First-principles data

Zn2Sn2SbP3 (space group C2), (100) surface
functional: r2SCAN+rVV10
E_surf: 0.82 J/m^2

Ag3CdO4 (space group Pm-3n)
functional: r²SCAN
average volume per atom: 13.2 Å3/atom